DFT results

Hf4NbC2N3(010) surface (Cm, #8), 4.5 Å thick film / DFT-PBEsol / density of states within about 0.2 eV of the Fermi level 0.395 states/eV per atom
Ta5Mo4(100) surface (I4/mmm, #139), 4.8 Å thick film / DFT-r2SCAN / work function 3.6 eV